{"compound": "Hf3 O8 Zr1", "space_group": "Pmm2, no. 25", "system": "neutral O interstitial, 24-atom host supercell, chemical potentials taken from the elemental phases", "method": "DFT-PBE", "remark": "doubtful: it includes the strain energy of another functional's geometry", "defect formation enthalpy ΔHf [eV]": 2.64}